Simulation summary

- LaPd2Si2 [P4/nmm]: r²SCAN ε_2 at 3 eV excluding the intraband (Drude) term 7.7, ε_2 at 5 eV excluding the intraband (Drude) term 7.1